Compound; Symmetry; System; Method; Remark; Result
Al2 Pt1; Fm-3m; one added atom of carbon, occupying a Pt site after displacing its Pt atom; r2SCAN meta-GGA; "not checked against measurements; a lower pair with a displaced host atom isn't counted"; "formation energy relative to that of C's most stable site (extreme Pt-rich limit, where a native defect costs no energy) 0.00 eV; formation energy relative to that of C's most stable site (extreme Al-rich limit, where a native defect costs no energy) 1.41 eV; formation energy relative to that of C's most stable site (chemical potentials midway between their two extremes) 0.67 eV"
Rh1 Si1; P213; point defect C_i; RPBE; not checked against measurements; formation energy relative to that of C's most stable site (extreme Si-rich limit, where a native defect costs no energy) 0.41 eV
Nb; Im-3m; V_Nb-C_i; r2SCAN meta-GGA; not checked against measurements; formation energy relative to that of C's most stable site 2.92 eV